DFT results

We ran r²SCAN on YFeRuB₂ (I-4m2) and found that its colour parameter L* is 74, its CIELAB red-green coordinate a* is -2, its CIELAB yellow-blue coordinate b* is 0.00 and its CIELAB chroma is 2.